Simulation summary

Task: estimate the r²SCAN result for Au_i diffusion in α-BeO (path: the lowest for long-range travel within one plane, charge +1) (remark: a rival form or path lies close; it may have changed its form; not checked against measurements).
Answer: migration energy at -2% biaxial strain in the (001) plane 1.213 eV